DFT results

compound & symmetry & functional & G-modulus [GPa] & Young modulus [GPa] & Poisson's ratio ν & crystal density [g/cc] & bulk modulus (K) [GPa] & A^U & measured \\
\hline
SrCaMnO₄ & I4mm & r²SCAN+U & 89.8 & 224 & 0.25 & 4.81 & 147 & 0.07 & - \\
TaIrPd₂ & Amm2 & r2SCAN & 107 & 283 & 0.32 & 16.2 & 265 & 0.30 & - \\
La₄MgZn₂Ga & R3̄m & r2SCAN & 21.5 & 55.5 & 0.29 & 5.84 & 44.8 & 0.73 & - \\
germanium dioxide & Ama2 & r2SCAN & 20.7 & 50.8 & 0.22 & 3.56 & 29.9 & 0.33 & GeO2 (amorphous): Young's modulus 43.1 GPa, Poisson's ratio 0.192; GeO2 (amorphous, vitreous): shear modulus 18.9 GPa (77 K); GeO2 (rutile, P42/mnm): bulk modulus 257.6 GPa (ultrasonics); GeO2 (α, tetragonal, P42/mnm): density 6.239 g/cm³ (293 K) \\